gaseous Se(NEtMe)2⁺, doublet, cation of: bis(ethylmethylamido)selenium by ωB97X-D3(BJ) (remark: the ion is at best metastable) -> charge on the Se atom from Hirshfeld population analysis (HPA) 0.42 e, least positive Hirshfeld charge on one ethylmethylamido ligand 0.18 e, most positive Hirshfeld charge on one ethylmethylamido ligand 0.39 e, Se Hirshfeld spin population 0.38, lowest Hirshfeld spin population on one ethylmethylamido ligand 0.06, highest Hirshfeld spin population on one ethylmethylamido ligand 0.57